First-principles data

r²SCAN predicts that Al3 As4 Ga1 [P4̄3m, no. 215] has a formation enthalpy of -0.58 eV/atom.
r2SCAN+rVV10 gives Cd4 Cl12 Cs1 Rb3 [Pm, no. 6] a volume of 27.6 A^3/atom.
r2SCAN, from the Fermi surface gives Al1 Pt1 Sc1 [P6̄2m, no. 189] a ⟨ω_p⟩ of 4.38 eV.
HSE06 gives Cs2CuAlCl6 [P-1] a calculated minimum vertical gap between the valence and conduction bands of 4.86 eV, a calculated band gap including spin-orbit coupling of 4.74 eV, a theoretical density of 2.67 g/cm^3 and a ΔE vs. competing phases of 10 meV/atom.
r²SCAN gives a Rh1 Ru3(001) slab [C2/m, no. 12] (slab: large) an adsorption energy E_ads of F at the r2SCAN level of -0.22 eV.
r²SCAN predicts that molybdenum dioxide [Pnma, no. 62] has a modulus of elasticity in shear of 126 GPa and a Young's modulus of 316 GPa.
r²SCAN predicts that Al1 K1 O12 Pb5 [C2/m, no. 12] has a bulk modulus B of 75 GPa.
HSE06 predicts that Ag3 As2 Cs7 I6 K2 [R3̄m, no. 166] has a calculated minimum vertical gap between the valence and conduction bands of 2.17 eV and a calculated band gap including spin-orbit coupling of 2.10 eV.
r²SCAN predicts that a Hf2 Sn1(103) slab [Pnma, no. 62] has a surface energy per unit area of 1.68 J m⁻².
r2SCAN+rVV10 gives a Be4 Cd1 Te5(120) slab [I4̄, no. 82] an IP of 5.55 eV.
HSE06 gives Ba1 Cu1 La1 S5 Th1 [Fmmm, no. 69] a calculated energy gap of 1.50 eV.
r2SCAN+rVV10 gives Al1 C1 Li1 [R3̄m, no. 166] a formation enthalpy of -0.23 eV/atom.
r²SCAN predicts that an Al1 Be1 La3 O7(112̄0) slab [P6₃, no. 173] (remark: on (11−20), C next to La, H to La and O) has a CH₄ dissociation barrier starting from the gas-phase molecule at the r2SCAN level of 0.74 eV, an energy barrier for CH₄ dissociation from the molecularly adsorbed state (r²SCAN) of 0.98 eV and a r2SCAN saddle-point energy for CH₄ dissociation of 0.74 eV.
r2SCAN, against HSE06's band edges predicts that Co on Ni's site in KNi2AlO6 [Cmcm] has a donor CTL below the CB minimum of 2.40 eV, a deepest defect level measured from the nearest band edge of 0.90 eV, an acceptor ionization energy of 2.52 eV, a classical carrier capture barrier ΔE_b of 23.39 eV and a peak position of the acceptor luminescence band of 2.34 eV.
r²SCAN gives Ba15 Gd1 Mg1 O40 Sc15 [P1, no. 1] a formation enthalpy of -3.40 eV/atom.
HSE06 predicts that Ag1 Al5 S8 [F4̄3m, no. 216] has a calculated energy gap of 2.41 eV.